Formula & Method & Valence band lineup (film measured from the substrate) [eV] & Conduction band lineup (film measured from the substrate) [eV] \\
\hline
Sc₄C₃ (100) (I4̄3d)/K₂PtCl₄ (001) (P4/mmm) heterojunction & r²SCAN+rVV10 with HSE06 band edges & 2.95 & 0.848 \\
HgF₂ (111) (Fm3̄m)/SnSe₂ (0001) (P3̄m1) heterojunction & r²SCAN+rVV10 with HSE06 band edges & -1.64 & -0.426 \\
CdTe (100) (F4̄3m)/BaS (100) (Fm3̄m) heterojunction & r²SCAN+rVV10 with HSE06 band edges & 1.26 & -0.512 \\
P42/mnm SnO2(110) on R-3m CuInO2(01-12) & r²SCAN+rVV10 with HSE06 band edges & -2.64 & -1.47 \\